First-principles data

We ran PBE+D4 on NaLi2Bi3S6 (C2/m) (+3% biaxial strain in the (010) plane, other dimensions held) and found that its theoretical bandgap energy is 1.38 eV.
When rhombohedral InAlO3 (R32, rhombohedral) is calculated with HSE06@PBE, the theoretical bandgap energy is 4.17 eV.
When beta-tin nitride (P63/m, hexagonal) (uniaxial [0001] strain of +2%, laterally clamped) is calculated with DFT (PBEsol), the theoretical bandgap energy is 0.00 eV. Experiment gives unstrained Sn3N4 (γ, spinel, Fd-3m) a band gap of 1.55 eV.
When tetragonal ordered Ga0.5Al0.5Sb (P-4m2, tetragonal) is calculated with HSE06 hybrid DFT, the theoretical bandgap energy is 1.43 eV.